Computed values

At the DFT (PBEsol) level, tetragonal ordered RuGe0.5Si0.5 in P4/mmm shows a bulk modulus B of 257 GPa.
According to DFT (PBEsol), rhombohedral ordered Ga0.5In0.5N in R-3m has a bulk modulus B of 199 GPa.
According to PET-OMAD-S (machine-learned potential), rock-salt TiB has a bulk modulus B of 169 GPa.
In experiments on Ir (Fm-3m), the bulk modulus is 370.37 GPa (cubic, 298 K). According to vdW-DF2, Ir has a bulk modulus B of 262 GPa.
According to PET-MAD-S 1.6 (machine-learned potential), tetragonal NbRuPtCu in P4mm has a bulk modulus B of 209 GPa.
At the DFT (PBEsol) level, orthorhombic ordered Si0.5Ge0.5 in Imm2 shows a bulk modulus B of 74 GPa.
According to DFT (PBEsol), NaInSe2 in R-3m has a bulk modulus B of 42 GPa.
Measurements on unstrained CdF2 (fluorite, Fm-3m) find a bulk modulus of 105.4 GPa (295 K, adiabatic, ultrasonic pulse). At the r²SCAN+rVV10 level, fluorite CdF2 (on the lattice of HgF2) shows a bulk modulus B of 75 GPa.